{"formula": "Mg₃Ta₂N₄", "sg": "P3̄m1", "xc": "r2SCAN meta-GGA", "remark": "the magnetic order is undecided", "max. atomic moment [μ_B]": 0.26, "magnetic polarization J [T]": 0.14, "absolute DOS spin polarization at E_F [%]": 44, "magnetic energy difference ΔE = E_other − E_FM (lowest-energy other order) [meV per magnetic atom]": 0.0}
{"formula": "MnRuO3(SO4)", "sg": "P-1", "xc": "r²SCAN+U+rVV10", "max. atomic moment [μ_B]": 3.27, "absolute DOS spin polarization at E_F [%]": 9}
{"formula": "Ga₇C", "sg": "P1̄", "xc": "r2SCAN meta-GGA", "mass density [g/cm³]": 5.52, "E_hull (compound itself excluded from the hull) [meV atom⁻¹]": 38, "atomisation energy per atom [eV/atom]": 3.40, "DOS at the Fermi level [per eV per atom]": 0.15}
{"formula": "K₄CdP₂", "sg": "R3̄m", "xc": "HSE06 hybrid DFT", "theoretical direct gap E_g^dir [eV]": 1.57, "theoretical band gap in the presence of spin-orbit coupling [eV]": 1.48}
{"formula": "KCuWS₄", "sg": "I4̄", "xc": "HSE06 hybrid DFT", "theoretical direct gap E_g^dir [eV]": 2.91}
{"formula": "Tc₅RuSb", "sg": "P2₁/m", "case": "no spin", "xc": "r2SCAN meta-GGA", "heat of formation [eV/atom]": 0.0}
{"formula": "RuV₂O₇", "sg": "I4̄2d", "xc": "r²SCAN+rVV10", "net magnetization [μ_B/atom]": 0.0}
{"formula": "LiZr₂Co₄Pd₂In₃", "sg": "Immm", "xc": "r2SCAN meta-GGA", "max. atomic moment [μ_B]": 1.58, "magnetic polarization J [T]": 0.00, "absolute DOS spin polarization at E_F [%]": 0.00, "magnetic energy difference ΔE = E_other − E_FM (lowest-energy other order) [meV per magnetic atom]": -63}
{"formula": "CaPdAs", "sg": "Pnma", "xc": "the RPA on formation and cohesion (on r²SCAN's orbitals)", "atomisation energy per atom within the random phase approximation (RPA) [eV/atom]": 3.63}
{"formula": "Li₂TaO₃", "sg": "I4/mmm", "xc": "r2SCAN meta-GGA", "mass density [g/cm³]": 7.14, "E_hull (compound itself excluded from the hull) [meV atom⁻¹]": 210, "atomisation energy per atom [eV/atom]": 5.73, "DOS at the Fermi level [per eV per atom]": 0.11}
{"formula": "MgSi₃S₂", "sg": "R3̄m", "xc": "r2SCAN meta-GGA", "theoretical direct gap E_g^dir [eV]": 1.31}
{"formula": "Ti7B3", "sg": "C2/m", "xc": "r2SCAN meta-GGA", "mass density [g/cm³]": 4.55, "E_hull (compound itself excluded from the hull) [meV atom⁻¹]": 47, "atomisation energy per atom [eV/atom]": 5.62, "DOS at the Fermi level [per eV per atom]": 0.77}
{"formula": "Cd₂Sb₂O₇", "sg": "Fd3̄m", "xc": "r2SCAN meta-GGA", "mass density [g/cm³]": 7.04, "E_hull (compound itself excluded from the hull) [meV atom⁻¹]": -55, "atomisation energy per atom [eV/atom]": 3.98}
{"formula": "GeVO(PO₄)", "sg": "P1̄", "xc": "r²SCAN+U", "heat of formation [eV/atom]": -2.2}
{"formula": "Ca2PtRhF8", "sg": "C2/m", "xc": "HSE06 hybrid DFT", "theoretical direct gap E_g^dir [eV]": 2.13, "mass density [g/cm³]": 4.96}
{"formula": "Ga₃AlO₃", "sg": "C2/m", "xc": "r2SCAN meta-GGA", "net magnetization [μ_B/atom]": 0.0}
{"formula": "antiperovskite Mn₃NiN", "xc": "r2SCAN meta-GGA", "K_0 [GPa]": 137}
{"formula": "Rb₇NaGe₆Si₂", "sg": "Pa3̄", "xc": "r2SCAN meta-GGA", "net magnetization [μ_B/atom]": 0.0}
{"formula": "Mn2HgSn", "sg": "C2/m", "xc": "r²SCAN+rVV10", "mass density [g/cm³]": 9.55, "E_hull (compound itself excluded from the hull) [meV atom⁻¹]": 90, "atomisation energy per atom [eV/atom]": 2.76, "DOS at the Fermi level [per eV per atom]": 0.44}
{"formula": "Tl₂Ge₂S₅", "sg": "C2/c", "case": "(1 1 1̄) surface", "xc": "r2SCAN meta-GGA", "surface formation energy [J m-2]": 0.1}
{"formula": "Lu₂BeO₄", "sg": "I4/mmm", "xc": "r2SCAN meta-GGA", "cell volume per atom [Å³ per atom]": 10}
{"formula": "YZrFe3Al", "sg": "P63mc", "xc": "r2SCAN meta-GGA", "cell volume per atom [Å³ per atom]": 16}
{"formula": "MnFe₆In₄TiO₁₈", "sg": "P2₁2₁2", "case": "(1 0 2) surface", "xc": "r²SCAN+U", "surface formation energy [J m-2]": 1.2}
{"formula": "InSbSiSe₅", "sg": "Pc", "xc": "r²SCAN+rVV10", "cell volume per atom [Å³ per atom]": 27}